Calculated properties

[DFT-r2SCAN] ZrB3 (zirconium boride) [P6/mmm]: density = 5.12 g/cm³, energy above competing phases = 262 meV/atom, cohesive energy = 6.60 eV/atom, states at Fermi level = 0.17 per eV per atom
[DFT-r2SCAN] Na3TbHfO5 [P21/c]: density = 6.29 g/cm³, energy above competing phases = 4 meV/atom
[DFT-r2SCAN] Pd5Ag2Si3 [P-1]: density = 9.30 g/cm³, energy above competing phases = 39 meV/atom, cohesive energy = 4.50 eV/atom, states at Fermi level = 0.19 per eV per atom
[DFT-r2SCAN] FeSi3 (iron silicide) [Imma]: density = 4.38 g/cm³, energy above competing phases = 82 meV/atom, cohesive energy = 4.80 eV/atom, states at Fermi level = 0.28 per eV per atom
[r²SCAN+U] CuSc2GaO6 (copper scandium gallium oxide) [Ibca]: density = 4.85 g/cm³
[LAK] NaCaP (sodium calcium phosphide) [P-62m]: density = 2.32 g/cm³, energy above competing phases = 48 meV/atom
[DFT-r2SCAN] Y2Fe5Co12 [R-3m]: density = 7.87 g/cm³, energy above competing phases = 87 meV/atom, cohesive energy = 4.72 eV/atom, states at Fermi level = 0.79 per eV per atom
[r²SCAN+rVV10] Cs12Pb12B12Se37 [P1]: density = 5.15 g/cm³, energy above competing phases = 36 meV/atom, cohesive energy = 3.75 eV/atom
[DFT-r2SCAN] L12 ZrPt3 [Pm-3m]: density = 17.27 g/cm³, energy above competing phases = 14 meV/atom, cohesive energy = 6.79 eV/atom, states at Fermi level = 0.11 per eV per atom
[DFT-r2SCAN] MgNb2N4 (magnesium niobium nitride) [P4122]: density = 5.29 g/cm³, energy above competing phases = 118 meV/atom, cohesive energy = 5.89 eV/atom
[DFT-r2SCAN] Ba2CuTaTe5 (barium copper tantalum telluride) [P-1]: density = 5.65 g/cm³, energy above competing phases = 112 meV/atom, cohesive energy = 4.06 eV/atom
[DFT-r2SCAN] Nb2Cr4C3 [C2/m]: density = 6.44 g/cm³, energy above competing phases = 152 meV/atom, cohesive energy = 5.65 eV/atom, states at Fermi level = 0.39 per eV per atom
[DFT-r2SCAN] Ti2TaFe4Ru2Ge3 [I4/mmm]: density = 9.86 g/cm³, energy above competing phases = 95 meV/atom, cohesive energy = 5.38 eV/atom, states at Fermi level = 0.15 per eV per atom
[DFT-r2SCAN] Ni16O31F [P3m1]: density = 4.90 g/cm³, cohesive energy = 4.31 eV/atom
[DFT-r2SCAN] Ir4Ge3 [Pnma]: density = 14.90 g/cm³, energy above competing phases = 137 meV/atom, cohesive energy = 5.88 eV/atom, states at Fermi level = 0.44 per eV per atom
[DFT-r2SCAN] CaAu3BiF2 (calcium gold bismuth fluoride) [Pm]: density = 10.98 g/cm³, energy above competing phases = 60 meV/atom, cohesive energy = 4.10 eV/atom, states at Fermi level = 0.20 per eV per atom